First-principles data

Formula & System & Method & Remark & lg(k/s⁻¹) for the reaction starting from the adsorbed state, 250 °C \\
\hline
amorphous SiO2 with 4.1 OH per nm² & reaction [CH3O3S]* + HfCl4 → Cl* + [CH3O3S]HfCl3 at a full inhibitor layer of methanesulfonic acid (bound by MeSO3H + OH* → CH3SO3* + H2O; 3.4 per nm²), less one molecule per cell,, 1.45 nm² cell, gas at 10 Pa & transition-state theory on ωB97M-V//r²SCAN+rVV10 & not checked against measurements; an unconfirmed saddle; one patch of a glass that a learned potential made; the slab has a lower form; with estimated vibrations & 2.2 \\